Calculations on MgHgP2O7 (space group #2) with r2SCAN yield an average electron effective mass of 0.63 m_e.

With r2SCAN, we obtain for Ba2PtAg3Sn4 (space group #115) a hyperbolic window width of 0.00 eV and an average imaginary part of the interband relative permittivity (800–2500 nm) of 28.

Calculations on Zn4As2P (space group Fd-3m) with r2SCAN yield a mean Bader effective charge Q_B of Zn of 0.62 e, a mean Bader effective charge Q_B of As of -0.82 e and a mean Bader effective charge Q_B of P of -0.84 e.

With r2SCAN, we obtain for La2AgAu3In4 (space group #115) a hyperbolic window width of 0.00 eV and an average imaginary part of the interband relative permittivity (800–2500 nm) of 27.

Calculations on C12H10CdN6O3 (space group #2) with r²SCAN+rVV10 yield an E_f of -0.20 eV atom⁻¹.

With r2SCAN, we obtain for Sr2AgAu2 (space group Immm) a mean Bader effective charge Q_B of Sr of 1.37 e, a mean Bader effective charge Q_B of Ag of -0.47 e and a mean Bader effective charge Q_B of Au of -1.13 e.

With HSE06, we obtain for Tl2HgThBr6 (space group #146) a computed bandgap of 4.02 eV.

With r²SCAN+rVV10, we obtain for Cs2PtO2 (space group #139) a mean combined spin moment of each Pt atom and the polarization it induces of 2 μB.

With r2SCAN, we obtain for Ca2IrPt3Al4 (space group #115) a DOS at E_F with SOC of 0.35 per eV per atom and a cohesion energy calculated with SO coupling of 5.08 eV atom⁻¹.

With r2SCAN, we obtain for TiVMo4 (space group #123) an average volume per atom of 15.2 A^3/atom.

Calculations on LaTiAlGe2 (space group #119) with r2SCAN yield an average imaginary part of the interband relative permittivity (800–2500 nm) of 31.

Calculations on double perovskite Sr2MgOsO6 with HSE06 yield a computed lowest direct bandgap of 0.15 eV.

Calculations on BaAg2GaS4 (space group #23) with r2SCAN yield an electric field gradient V_zz at Ga of 0.59 ×10²¹ V/m², an electric field gradient asymmetry η at the gallium nucleus of 0.61, a magnitude of e²qQ/h at the Ga site of 2.43 MHz, a highest pure quadrupole resonance frequency of gallium of 1.29 MHz, an electric field gradient V_zz at S of -11.3 ×10²¹ V/m² and an electric field gradient asymmetry η at the sulfur nucleus of 0.24.

With r²SCAN+rVV10, we obtain for RbKThBr6 (space group P-31c) a magnitude of e²qQ/h at the K site of 0.900 MHz, a highest pure quadrupole resonance frequency of potassium of 0.450 MHz, an electric field gradient V_zz at Th of 2.14 ×10²¹ V/m², an electric field gradient asymmetry η at the thorium nucleus of 0.00, a magnitude of e²qQ/h at the Th site of 161 MHz and a highest pure quadrupole resonance frequency of thorium of 48.4 MHz.

With r2SCAN, we obtain for YVGe3 (space group #194) an Y 4d projected DOS at the Fermi level (states/eV per Y atom) of 0.069, a V 3d projected DOS at the Fermi level (states/eV per V atom) of 0.52, a Ge 4s projected DOS at the Fermi level (states/eV per Ge atom) of 0.002 and a Ge 4p projected DOS at the Fermi level (states/eV per Ge atom) of 0.062.

Calculations on AcRh2O6 (space group P-31m) with r2SCAN yield an average electron effective mass of 13.00 m_e.

With r2SCAN, we obtain for Sc4RhZn3 (space group #123) an ω_p of 4.62 eV, an RMS Fermi velocity of 4.71 ×10⁵ m/s, a ρ_0λ product of 11.6 ×10⁻¹⁶ Ω m², a ħω_p,min of 4.16 eV, a highest plasma frequency ω_p in any direction of 4.84 eV and a ρ × λ (best axis) of 10.8 ×10⁻¹⁶ Ω m².

With r2SCAN, we obtain for ordered Mg0.5Zn0.5Pt (space group #123) an electric field gradient V_zz at Mg of -0.92 ×10²¹ V/m², an electric field gradient asymmetry η at the magnesium nucleus of 0.00, a magnitude of e²qQ/h at the Mg site of 4.41 MHz, a highest pure quadrupole resonance frequency of magnesium of 1.32 MHz, an electric field gradient V_zz at Zn of -1.64 ×10²¹ V/m² and an electric field gradient asymmetry η at the zinc nucleus of 0.00.

Calculations on NaSnSbTe3 (space group #156) with r²SCAN+rVV10 yield a Sn–Te nearest-neighbor distance of 3.05 Å, a Sb–Te nearest-neighbor distance of 3.09 Å and a Na–Te nearest-neighbor distance of 3.22 Å.

With r2SCAN, we obtain for Ni4AgIn (space group #216) a real permittivity ε′ at 633 nm of -10 and an imaginary part of the relative permittivity at 633 nm of 17.

With r²SCAN+rVV10, we obtain for NaAu2Sb2 (space group #12) a mean Bader basin volume V_Bader of Na of 10.1 Å³, a mean Bader basin volume V_Bader of Au of 26.2 Å³ and a mean Bader basin volume V_Bader of Sb of 29.7 Å³.

With r2SCAN, we obtain for LaNiZn4 (space group #187) a real permittivity ε′ at 633 nm of -1.3 and an imaginary part of the relative permittivity at 633 nm of 17.

With r2SCAN, we obtain for Rb2KPdF6 (space group #87) an E_f of -2.47 eV atom⁻¹.

Calculations on NbRu2P12 (space group #15) with r2SCAN yield a magnitude of e²qQ/h at the Ru site of 68.8 MHz and a highest pure quadrupole resonance frequency of ruthenium of 19.2 MHz.

Calculations on K2Cu3RhF12 (space group #2) with r²SCAN+U yield a depth of the other spin channel's band edge below the valence band maximum of 0.25 eV and an absolute difference between majority- and minority-spin CBM energies of 1.77 eV.

Calculations on Ti2Co3Si2 (space group R3m) with r2SCAN yield a R(450 nm) of 54 %, a R(550 nm) of 51 %, a R(633 nm) of 49 % and a R(650 nm) of 50 %.

Calculations on CsRbGeO2S (space group #12) with r2SCAN yield an average electron effective mass of 0.42 m_e.

Calculations on Sc8Ni2Ru (space group #12) with r2SCAN yield a free-carrier plasma energy without interband screening of 2.09 eV, a minimum principal-axis bare plasma energy ħω_p,min of 1.55 eV, a lowest-energy plasmon of 12.93 eV, a solar energy absorption of an opaque layer of 49 %, a visible transmittance T_vis at a film thickness of 10 nm of 27 % and a hyperbolic window width of 0.00 eV.

With r2SCAN, we obtain for Ca3Rh2Si4 (space group #12) a free-carrier plasma energy without interband screening of 3.24 eV, a minimum principal-axis bare plasma energy ħω_p,min of 1.88 eV, a lowest-energy plasmon of 15.22 eV, a solar energy absorption of an opaque layer of 50 %, a visible transmittance T_vis at a film thickness of 10 nm of 34 % and a hyperbolic window width of 0.00 eV.

With r2SCAN, we obtain for Zn6InGa2 (space group #123) an ω_p of 8.44 eV, an RMS Fermi velocity of 12.6 ×10⁵ m/s, a ρ_0λ product of 9.08 ×10⁻¹⁶ Ω m², a ħω_p,min of 8.03 eV, a highest plasma frequency ω_p in any direction of 8.64 eV and a ρ × λ (best axis) of 8.80 ×10⁻¹⁶ Ω m².

With r2SCAN, we obtain for BaYPt2Ga2 (space group P-3m1) a volume-specific absorption cross-section σ_abs/V of a small sphere in H₂O (400–700 nm) of 29 μm²/μm³ and a volume-specific absorption cross-section σ_abs/V of a small sphere in H₂O (700–1350 nm) of 4.7 μm²/μm³.

Calculations on PdCu2 (space group I4/mmm) with r2SCAN yield a real permittivity ε′ at 633 nm of -9.4 and an imaginary part of the relative permittivity at 633 nm of 16.